We ran r2SCAN meta-GGA on Li4GdCd4 [I4/mmm] and found that its magnetic moment is 0.00 μB per atom.